Computed values

Cd2NbSbO7 (Imma) by r²SCAN (remark: no self-trapped carrier was found) -> self-trapping energy E<sub>ST</sub> for electrons 0.00 eV
tetragonal zircon bismuth orthovanadate (#141) by r²SCAN -> self-trapping energy E<sub>ST</sub> for electrons 0.46 eV, energy of the self-trapped electron level below the conduction band edge 1.04 eV, V-centered electron polaron level depth 1.04 eV